## WMoAl10 (P312), neutral Al vacancy (site 5 of 5), 36-atom cell, from the pure elements
DFT-PBEsol results
remark: doubtful: it includes the strain energy of another functional's geometry
formation energy: 2.18 eV

## orthorhombic AsVO4 (Cmcm, orthorhombic)
DFT-PBE results
net magnetic moment: 0.33 μB per atom